According to r2SCAN with a full core hole, an O atom (neighbours Ga at 1.90 Å (which has 4 O), Zn at 1.90 Å (4 O), In at 2.10 Å (6 O), In at 2.47 Å (6 O)) in a-InGaZnO (In:Ga:Zn = 1:2:1) (defect-free, quenched sample 3, 1 eV broadening, energy scale calibrated to ZnO's measured peak) (remark: such values missed their lab check; a learned potential made the glass) has an onset of the O K-edge absorption (where the cross-section reaches 0.25 Mb) of 532.32 eV, a centroid of the O K-edge absorption (over 528 to 548 eV) of 538.73 eV, a peak energy of the O K-edge absorption (1st of 2 peaks) of 534.1 eV and a peak energy of the O K-edge absorption (2nd of 2 peaks) of 539.6 eV.
At the PBE0-D3(BJ)/SMD//B3LYP-D4 level, the aqueous cleavage of the Si-N bond of Si(NH2)2F-NHSiH3 (a cluster model of silicon nitride) by H3PO4 (3 further explicit waters, etchant at 1 mol/L, associative path) (remark: this method missed its lab check) shows a Gibbs energy of the third intermediate relative to the separated reactants (adduct, 25 °C) of -51.5 kJ/mol, a Gibbs energy of the fourth transition state relative to the separated reactants (3 H transfers, 25 °C) of -55.0 kJ/mol, a Gibbs energy of the fourth intermediate relative to the separated reactants (adduct, 25 °C) of -92.8 kJ/mol, a Gibbs energy of the fifth transition state relative to the separated reactants (Si-N breaks, 25 °C) of -65.3 kJ/mol and a Gibbs energy of the product complex relative to the separated reactants (25 °C) of -93.3 kJ/mol.
At the RPBE//rev-vdW-DF2 level, AlH(N(CH3)2)2 adsorbed at the CoAl(110) facet with mixed aluminum and cobalt termination (remark: the same calculation in rev-vdW-DF2 missed its lab check; some starts fell apart, so it may be short-lived) shows an adsorption energy (negative if bound) of -1.81 eV and a formation energy (against Al(s), CH4(g), NH3(g) and H2(g)) of 2.74 eV.
At the HSE06 level, H-decorated O vacancy near the interface of amorphous HfO2 on amorphous InGaZn4O7 (1.8 Å into the amorphous HfO2 from interface 1) (remark: one site in one model; the defect moves or rebonds away from this site; a lower structure may be missing; the passivant doesn't stay bonded at the defect; not checked against measurements) shows a binding energy (positive if bound) relative to interstitial H 4.7 Å into the amorphous HfO2 (Fermi level at the VBM of amorphous InGaZn4O7) of -0.77 eV, a binding energy (positive if bound) relative to interstitial H 4.7 Å into the amorphous HfO2 (Fermi level at mid-gap of amorphous InGaZn4O7) of -0.77 eV and a binding energy (positive if bound) relative to interstitial H 4.7 Å into the amorphous HfO2 (Fermi level at the CBM of amorphous InGaZn4O7) of -0.77 eV.
According to harmonic transition-state theory on r2SCAN+rVV10//rev-vdW-DF2, NHNH* → 2 NH* on Ru(10-15) (remark: the same calculation in rev-vdW-DF2 missed its lab check on barriers) has a log10 of the forward rate constant in s⁻¹ (200 °C) of 6.3, a log10 of the forward rate constant in s⁻¹ (300 °C) of 7.6, a log10 of the forward rate constant in s⁻¹ (400 °C) of 8.5, a log10 of the backward rate constant in s⁻¹ (300 °C, per site at unit coverages) of -6.6 and a log10 of the reaction probability per collision from the gas (300 °C) of 0.0.
According to LC-ωPBE-D3(BJ)/SMD//B3LYP-D4, the aqueous oxidation of the Si-Si bond of Si(SiH3)F2-SiH3 (a cluster model of silicon) by H2SO5 (3 further explicit waters, etchant at 1 mol/L, its parts already together, an alternative to the lowest path found, one-step oxidation) (remark: this method missed its lab check; a structure keeps a stray imaginary mode) has a Gibbs energy barrier at 25 °C (largest rise from the reactants or any minimum reached first) of 116.0 kJ/mol.
At the r2SCAN (VASP) level, Se substituting for Ge at the (111) coherent twin boundary in germanium (Ge) (space group Fd-3m, #227) (charge 0) shows a Bader charge of Se (on the site nearest the fault plane) of -0.5 e, a shortest Se-Ge distance (on the site nearest the fault plane) of 2.619 Å, a displacement of Se off its site (on the site nearest the fault plane) of 0.02 Å, a Bader charge of Se (far from the fault) of -0.5 e, a shortest Se-Ge distance (far from the fault) of 2.626 Å and a displacement of Se off its site (far from the fault) of 0.00 Å.
According to ωB97M-V/SMD//B3LYP-D4 with no outer waters, the aqueous conversion of [Co(C2H6O7P2)(H2O)4] (octahedral, quartet, ligand bound by 2 phosphoryl O, protonated at alcohol O and phosphoryl O ×2) to [Co(C2H6O7P2)(H2O)5] (octahedral, quartet, ligand bound by 1 phosphoryl O, protonated at alcohol O and phosphoryl O ×2) (balanced by liquid water; ligand, in any protonation state: 1-hydroxyethane-1,1-diphosphonate) (remark: not checked against measurements) has a standard Gibbs energy change at 25 °C of 9.6 kJ/mol.
According to HSE06 ΔSCF on r2SCAN geometries, Al on Zn's site next to N on O's site in wurtzite ZnO (space group P63mc) (charge 0, atom: O with 1 Al at 1.81 Å and 3 Zn at 2.01 to 2.05 Å, 1.8 Å from the defect) (remark: such values missed their lab check) has a core-level O 1s binding-energy shift (relative to the perfect crystal) of 0.55 eV.
At the optB88-vdW//rev-vdW-DF2 level, the CH3NHC/W(110) adsorption system (remark: the same calculation in rev-vdW-DF2 missed its lab check) shows a formation energy (against CH4(g), NH3(g) and H2(g)) of 0.93 eV.
At the HSE06-D3(BJ)//r2SCAN+rVV10 level, the reaction [C5H7O2]* + Ru(tmm)(CO)3 → [C5H7O2]Ru(tmm)(CO)2* + CO (Ru(tmm)(CO)3 = tricarbonyl(trimethylenemethane)ruthenium) at a full inhibitor layer of acetylacetone (enol) (bound by Hacac + OH* → C5H7O2* + H2O; 3.1 per nm²) on amorphous Ta2O5 with 4.7 OH per nm² (1.27 nm² cell) (remark: not checked against measurements; an unconfirmed saddle; one patch of a glass that a learned potential made; the slab has a lower form) shows a transition-state energy (relative to the separated reactants) of 1.58 eV and an activation barrier (from the adsorbed state) of 2.31 eV.
At the ωB97M-V//ωB97X-D3(BJ) level, gaseous CuClBr (name: bromochlorocopper) shows a vertical ionization energy of 10.58 eV.